When InTi8 [I4/mmm, tetragonal] is calculated with r2SCAN meta-GGA, the interband ε2 (3 eV) is 16 and the interband ε2 (5 eV) is 5.2.
We ran r2SCAN+rVV10 shifted to the HSE06 gap on C13H10CuN2O6 [P-1, triclinic] and found that its refractive index at long wavelengths is 1.82, its electronic permittivity is 3.30, its refractive index at 589 nm is 1.87, its birefringence at long wavelengths is 0.435, its birefringence at 589 nm is 0.497 and its Abbe number is 21.
When Ca2ScS3 [P-3m1] is calculated with r2SCAN meta-GGA, the permittivity at 633 nm (ε1) is 0.37 and the permittivity at 633 nm (ε2) is 1.4.
When Cd5As3O12Cl [P63/m, hexagonal] is calculated with r2SCAN meta-GGA, the field gradient Vzz (As) is -2.72 ×10²¹ V/m², the field gradient's asymmetry (As) is 0.89, the quadrupole coupling size (As) is 20.5 MHz, the highest NQR line (As) is 11.5 MHz, the field gradient Vzz (Cl) is -14.0 ×10²¹ V/m² and the field gradient's asymmetry (Cl) is 0.00.
When Pt3Cu2Ag [P-3m1] is calculated with r2SCAN meta-GGA, the bulk modulus is 203 GPa.
We ran r2SCAN shifted to the HSE06 gap on BaMo2O12P2 [P21/c, monoclinic] and found that its refractive index at long wavelengths is 1.92, its electronic permittivity is 3.67, its refractive index at 589 nm is 1.96, its birefringence at long wavelengths is 0.141, its birefringence at 589 nm is 0.150 and its Abbe number is 28.
We ran r2SCAN meta-GGA on Ba2ScRuO6 [Fm-3m] and found that its electron density of states mass is 1.4 m_e, its effective density of conduction states at 300 K is 4.4e+19 per cm³, its distance to the next conduction band of its spin is 0.58 eV, its hole mass is 2.6 m_e, its hole density of states mass is 3.3 m_e and its effective density of valence states at 300 K is 1.5e+20 per cm³.
When Ti2N2F [I4/mmm, tetragonal] is calculated with r2SCAN meta-GGA, the mean interband ε2 from 800 to 2500 nm is 3.9.